r2SCAN meta-GGA predicts that LaCo2Ge [P63/mmc] has a L* (CIELAB colour) of 77, an a* value of 2, a CIELAB b* of 7 and a C*$_{ab}$ of 8.
r2SCAN meta-GGA predicts that Nb3VMn4 [P4/mmm] has a L* (CIELAB colour) of 81, an a* value of 0.00, a CIELAB b* of 0.00 and a C*$_{ab}$ of 0.00.
r2SCAN meta-GGA gives Ca$_8$MgPd$_2$ [C2/m, #12] a L* (CIELAB colour) of 86, an a* value of -2, a CIELAB b* of 13 and a C*$_{ab}$ of 13.
r2SCAN meta-GGA predicts that BaRuZn2Ga [P4/mmm] has a L* (CIELAB colour) of 66, an a* value of -2, a CIELAB b* of 2 and a C*$_{ab}$ of 2.
r2SCAN meta-GGA predicts that Hf$_6$NbSn$_2$ [P-62m, #189] has a L* (CIELAB colour) of 79, an a* value of 0.00, a CIELAB b* of 2 and a C*$_{ab}$ of 2.
r2SCAN meta-GGA gives Sc3TiGa12 [P4/mmm] a L* (CIELAB colour) of 85, an a* value of -2, a CIELAB b* of 1 and a C*$_{ab}$ of 2.
r2SCAN meta-GGA gives Ba2RhIr3Sn4 [P-4m2] a L* (CIELAB colour) of 79, an a* value of -5, a CIELAB b* of 8 and a C*$_{ab}$ of 9.
r2SCAN meta-GGA gives LaYAgAu [Amm2, #38] a L* (CIELAB colour) of 80, an a* value of 1, a CIELAB b* of 15 and a C*$_{ab}$ of 15.